Simulation summary

With rev-vdW-DF2, we obtain for a cluster of 6 Fe atoms on adsorbate-free Si(100) in the p(2×2) buckled-dimer reconstruction (lowest form found, unreacted with the surface) (remark: the same calculation in r2SCAN+rVV10 missed its lab check; an atom lies within the surface; the lowest form lies wholly beneath the top layer; includes a change of depth between the clusters; a larger cell may hold a lower, longer shape; rests on an intact structure that is metastable against reacting with the surface; a cluster reacted with the surface in this method; its magnetic state differs between methods; the flat form isn't level) a dissociation energy into adsorbed 3-atom and 3-atom clusters of 2.54 eV.
With GGA-PBEsol, we obtain for a 6-atom Fe cluster on Ti(0001) (lowest form found, unreacted with the surface) (remark: the same calculation in r2SCAN+rVV10 missed its lab check; includes a change of the slab's own moment; a larger cell may hold a lower, longer shape; rests on an intact structure that is metastable against reacting with the surface; the program warned about an electronic state; the slab's magnetism may be an artefact; its magnetic state differs between methods) a dissociation energy into adsorbed 3-atom and 3-atom clusters of 0.52 eV.